- bare (-111) surface of monoclinic HfO₂, reaction Hf(NEtMe)4 → Hf(NEtMe)3* + NEtMe* (dissociative adsorption), periodic surface cell, 1.31 nm²: RPBE//r²SCAN+rVV10 (remark: r2SCAN+rVV10 missed its lab check on barriers; a higher saddle may lie on the way; a lower path may exist; crowded by its periodic images; the saddle covers only a later part of the step; the saddle covers only part of the step) reverse barrier 0.35 eV